First-principles data

Compound, Symmetry, Theory, Bulk modulus B [GPa]
zirconium chloride (ZrCl3), "C2/m, No. 12", r²SCAN+rVV10, 21
Tl16Hg7TaTe16, P1, r²SCAN+rVV10, 23